Simulation summary

r2SCAN meta-GGA gives Ba5ZnCd5 (space group Amm2, no. 38) a mean distance from Cd to its 3 nearest neighbours of 3.050 Å.